First-principles data

## ordered Sn0.05Ge0.05Si0.9 [Cm]
LDA results
remark: doubtful: it includes the strain energy of another functional's geometry
energy of mixing from GeSi9 and SnSi9 in the Cm structure: 0.196 meV/atom